First-principles data

Q: What does DFT-r2SCAN give for Ag5TeO5 (C2/m, no. 12)?
A: The unscreened free-electron (Drude) plasma energy is 1.86 eV, the minimum principal-axis bare plasma energy ħω_p,min is 0.73 eV, the lowest volume plasmon energy Ep is 1.10 eV, the interband absorption onset energy is 1.10 eV, the width of the transparent window on the high-energy side of the plasmon is 0.00 eV and the opaque-surface solar absorptance α_sol is 76 %.

Q: What does DFT-r2SCAN give for CaYPdGa (F-43m, no. 216)?
A: The unscreened free-electron (Drude) plasma energy is 5.63 eV, the lowest volume plasmon energy Ep is 11.68 eV, the opaque-surface solar absorptance α_sol is 41 %, the light transmittance τv of a 10 nm layer is 50 % and the average interband dielectric loss factor ε″ over the 800–2500 nm band is 8.6.

Task: estimate the DFT-r2SCAN result for La2Ni3Sb4 (P-4m2).
Answer: unscreened free-electron (Drude) plasma energy 3.53 eV, minimum principal-axis bare plasma energy ħω_p,min 3.26 eV, lowest volume plasmon energy Ep 14.89 eV, opaque-surface solar absorptance α_sol 49 %, light transmittance τv of a 10 nm layer 34 % and hyperbolic bandwidth 0.00 eV

Task: estimate the DFT-r2SCAN result for Ba2IrO4 (I4/mmm, no. 139).
Answer: unscreened free-electron (Drude) plasma energy 2.49 eV, minimum principal-axis bare plasma energy ħω_p,min 0.26 eV, lowest volume plasmon energy Ep 1.30 eV, width of the transparent window on the high-energy side of the plasmon 0.79 eV, opaque-surface solar absorptance α_sol 74 % and light transmittance τv of a 10 nm layer 80 %